DFT results

rhombohedral Nb3N2 [R-3c] | r2SCAN+rVV10 | density of states within about 0.4 eV of the Fermi level: 0.428 states/eV per atom